Co2PdPtSi4 [Pm, monoclinic], -3% uniaxial strain along [010] by LAK => total DOS at the Fermi energy 0.266 states/eV per atom
C2LuNb [R-3m, rhombohedral] by DFT (PBEsol) => total DOS at the Fermi energy 0.167 states/eV per atom, ⟨vF⟩ 5.256 10⁵ m/s
ordered Sn0.25Si0.25Ge0.5 [P3m1, trigonal], +1% biaxial strain in the (0001) plane by DFT-LDA => total DOS at the Fermi energy 0.080 states/eV per atom, strain energy per atom 2.197 meV atom⁻¹, average in-plane stress (tensile positive) 1.479 GPa
ReSSe, sheet, on the lattice of WSSe by DFT-LDA => total DOS at the Fermi energy 1.188 states/eV per atom
S2Te2VW [P3m1, trigonal], on the lattice of WMoS2Te2 by r2SCAN+rVV10 => total DOS at the Fermi energy 0.115 states/eV per atom, spin polarization P close to the Fermi level 95.71 %, largest atomic spin magnetic moment 1.129 μB
Al by TPSS => total DOS at the Fermi energy 0.411 states/eV per atom, ⟨vF⟩ 14.14 10⁵ m/s, shear modulus (VRH average) 34.62 GPa, Young's modulus (Voigt–Reuss–Hill average) 91.70 GPa, elastic modulus C11 125.4 GPa, elastic modulus C12 67.79 GPa; vs observed: shear modulus = 27 GPa (99.5% pure), Young's modulus = 69 GPa (bulk), C11 = 108 GPa (fcc, single crystal, 298 K), C12 = 61 GPa (fcc, single crystal, 298 K)
CMoN3TaV2 [P3m1, trigonal] by DFT (PBEsol) => total DOS at the Fermi energy 0.280 states/eV per atom
theta-TaN [P-6m2], +1.2% biaxial strain in the (0001) plane by DFT (PBE) => total DOS at the Fermi energy 0.035 states/eV per atom, strain energy per atom 7.667 meV atom⁻¹, average in-plane stress (tensile positive) 9.049 GPa
AlMnNiTa [F-43m, cubic] by DFT (r2SCAN) => total DOS at the Fermi energy 0.745 states/eV per atom, ⟨vF⟩ 3.013 10⁵ m/s
LaMg7 [P4/mmm, tetragonal], +2% biaxial strain in the (001) plane, other dimensions held by PBE+SOC => total DOS at the Fermi energy 0.558 states/eV per atom
Co2Fe5Pt3 [P4/mmm, tetragonal], on the lattice of Fe5Co2Ni3 by DFT (PBE) => total DOS at the Fermi energy 1.157 states/eV per atom, spin polarization P close to the Fermi level 0.71 %, largest atomic spin magnetic moment 2.647 μB
FeMn3Te4 [C2/m, monoclinic] by optB88-vdW => total DOS at the Fermi energy 0.592 states/eV per atom, spin polarization P close to the Fermi level 84.31 %, largest atomic spin magnetic moment 3.974 μB
TaWCN [Cm], +4.5% uniaxial strain along [010] by DFT-LDA => total DOS at the Fermi energy 0.099 states/eV per atom
LiSe2V [R-3m, rhombohedral], at 6 GPa by DFT (PBE) => total DOS at the Fermi energy 1.252 states/eV per atom, ⟨vF⟩ 0.935 10⁵ m/s, spin polarization P close to the Fermi level 99.06 %, largest atomic spin magnetic moment 1.755 μB
WC-type NV [P-6m2, hexagonal] by DFT-LDA => total DOS at the Fermi energy 0.148 states/eV per atom
Al2CNTi4 [P-3m1, trigonal] by DFT (PBE) => total DOS at the Fermi energy 0.501 states/eV per atom
ordered Ba0.5Sr0.5NbO3 [P4/mmm, tetragonal], -2.25% biaxial strain in the (001) plane by DFT (PBEsol) => total DOS at the Fermi energy 0.256 states/eV per atom, average in-plane stress (tensile positive) -9.863 GPa
ordered Hf0.5Ti0.5N [Pmmn, orthorhombic] by DFT-LDA => total DOS at the Fermi energy 0.299 states/eV per atom
beta-MnO2, -1.2% biaxial strain in the (001) plane by DFT (PBEsol) => total DOS at the Fermi energy 0.224 states/eV per atom, strain energy per atom 3.681 meV atom⁻¹, average in-plane stress (tensile positive) -5.579 GPa
Pd3Pt [P-6m2, hexagonal], at 2 GPa by DFT-LDA (remark: doubtful) => total DOS at the Fermi energy 2.162 states/eV per atom
Ba2NbO6Zr [P4/mmm, tetragonal], on the lattice of Pb2NbZrO6 by DFT (PBEsol) => total DOS at the Fermi energy 0.204 states/eV per atom
Pb2S6TiV [Pmm2, orthorhombic] by DFT-LDA => total DOS at the Fermi energy 0.328 states/eV per atom, spin polarization P close to the Fermi level 73.89 %, largest atomic spin magnetic moment 0.683 μB
WC-type MoN [P-6m2] by DFT (PBEsol) => total DOS at the Fermi energy 0.522 states/eV per atom, ⟨vF⟩ 6.562 10⁵ m/s
MoTi [Cmmm, orthorhombic], at 16 GPa by revTPSS => total DOS at the Fermi energy 1.049 states/eV per atom, ⟨vF⟩ 4.918 10⁵ m/s